First-principles data

1. monoclinic Be2MgS3(0 1 0) (Cc), 16.4 Å film: WC (remark: doubtful: it includes the strain energy of another functional's geometry) surface energy per unit area 0.78 J/m2
2. trigonal PdCo5Fe6 (P-3m1), substitutional gold impurity at the cobalt site (Au_Co) (site 3 of 3), 1 in 15: DFT (r2SCAN) ΔE_sub 1.55 eV
3. WMo4Se10 (Cm), sheet, 2 layers: r2SCAN+D3(BJ) calculated Eg (direct) 1.519 eV [experiment: bulk Mo0.8W0.2Se2 (alloy, P63/mmc): smallest direct gap = 1.55 eV (single crystal, 300 K, A exciton transition energy, exciton binding not added, piezoreflectance)]
4. Li2EuGeS4 (I-42m), (100) surface, 16.2 Å film: HISS calculated Eg 2.43 eV [experiment: bulk Li2EuGeS4 (tetragonal, I-42m): band gap = 2.54 eV]
5. trigonal Pd2LaMgGe2(10-10) (P-3m1), 3.7 Å film: hybrid DFT (HSE06) work function φ 4.20 eV
6. monoclinic Zr2Te (C2/m): r2SCAN+SOC DOS near EF (about ±0.4 eV) 0.736 states/eV per atom
7. α-iron disilicide, substitutional titanium impurity at the silicon site (Ti_Si), 1 in 16: DFT (r2SCAN) ΔE_sub 0.15 eV
8. trigonal SnZrS2Te2 (P3m1): DFT (LDA) DOS near EF (about ±0.4 eV) 0.383 states/eV per atom
9. Sr3PtGa3Ge2 (P-62m): DFT-PBEsol Voigt–Reuss–Hill shear modulus 33.68 GPa, modulus of elasticity (Hill average) 84.86 GPa, elastic modulus C11 82.86 GPa, elastic modulus C12 40.49 GPa, elastic modulus C13 41.74 GPa, elastic modulus C33 125.2 GPa
10. tetragonal InAg8 (I4/mmm): SevenNet-0 (machine-learned potential) formation energy from the elements -0.02 eV atom⁻¹
11. monoclinic Ni2NbTe2Se (P2_1/m), nanosheet, 1 layer: DFT (LDA) work function φ 4.92 eV
12. tetragonal RhCs2F4Cl2 (I4/mmm), neutral missing cesium atom (V_Cs), 36-atom cell: hybrid DFT (HSE06) calculated energy gap between occupied and unoccupied states 0.000 eV, total spin moment per cell 5 μB, largest single-site spin moment (m_max) 0.777 μB
13. triclinic VS2N3Cl2 (P-1), substitutional phosphorus impurity at the nitrogen site (P_N) (next to 1 S and 1 V), 16.7% P: r2SCAN+D3(BJ)-ATM total spin moment per cell 2 μB
14. monoclinic SnPd2Pt2 (C2/m): DFT-PBEsol atomic volume 15.7 Å^3/atom
15. tetragonal GaAgMg2Ba (I4mm): DFT (r2SCAN) elastic modulus C33 47.10 GPa, elastic modulus C44 18.05 GPa, Poisson's ratio νH in the Hill approximation 0.345, longitudinal wave velocity of the polycrystalline aggregate 3.534 km s⁻¹, speed of sound (shear waves, polycrystal) 1.721 km s⁻¹, θD^el 193.6 K
16. cubic WScRa2O6 (Fm-3m), substitutional tantalum impurity at the tungsten site (Ta_W), 1 in 4: DFT (r2SCAN) DOS near EF (about ±0.4 eV) 0.272 states/eV per atom
17. orthorhombic SnZnNbTi (Pmmm): DFT (r2SCAN) lattice parameter a 3.966 Å, cell parameter along the b axis 4.056 Å, lattice constant c 4.304 Å
18. YCuSi (P-6m2), (11-20) surface, 8.1 Å film: DFT-PBEsol work function φ 3.77 eV
19. orthorhombic GaIrSc(1 0 0) (Pnma), 12.6 Å film: HISS (remark: doubtful: it includes the strain energy of another functional's geometry) surface energy per unit area 1.67 J/m2
20. monoclinic Pt3Ba2 (C2/c): DFT-PBEsol DOS near EF (about ±0.4 eV) 0.378 states/eV per atom
21. NpSeO5, substitutional nitrogen impurity at the oxygen site (N_O) (site 3 of 3) in a sheet, 5% N: hybrid DFT (HSE06) (remark: doubtful) electron affinity χ 5.35 eV
22. tetragonal InZn2Y2 (P4/mbm), neutral antisite zinc on the indium sublattice (Zn_In), 30-atom cell: hybrid DFT (HSE06) DOS near EF (about ±0.4 eV) 0.558 states/eV per atom
23. orthorhombic zinc metasilicate(0 1 0) (Pnc2), 3.6 Å film: rigid-ion Morse (force field) surface energy per unit area 1.54 J/m2
24. trigonal TiHf5C6 (P-3m1): DFT (r2SCAN) DOS near EF (about ±0.4 eV) 0.130 states/eV per atom
25. monoclinic GaAlIn10P12 (Cm): PET-OMat-S (machine-learned potential) longitudinal wave velocity of the polycrystalline aggregate 4.897 km s⁻¹, speed of sound (shear waves, polycrystal) 2.744 km s⁻¹, θD^el 309.2 K
26. InBi (I4/m), neutral H interstitial, 24-atom cell: DFT (r2SCAN) greatest distance moved by any host atom 0.261 Å
27. orthorhombic In3RhIr2TiZr2 (Amm2): PET-MAD-S 1.6 (machine-learned potential) formation energy from the elements -0.68 eV atom⁻¹
28. rhombohedral magnesium hafnate(10-11) (R-3), 17.5 Å film: WC electron affinity χ 2.28 eV
29. monoclinic ReCoSr2O6 (P2_1/c), substitutional fluorine impurity at the oxygen site (F_O) (site 1 of 3), 1 in 24: DFT-PBEsol (remark: not the ground state) ΔE_sub -0.30 eV
30. rhombohedral VMgN2(10-10) (R-3m), 5.0 Å film: DFT (r2SCAN) work function φ 3.74 eV
31. trigonal Cu2Ni5Co3 (P3m1), substitutional aluminum impurity at the nickel site (Al_Ni) (site 5 of 5), 20% Al: DFT-PBEsol (remark: doubtful) total spin moment per cell 7.278 μB
32. hexagonal TaBaSe3 (P6_3/mmc): vdW-DF-cx DOS near EF (about ±0.2 eV) 0.379 states/eV per atom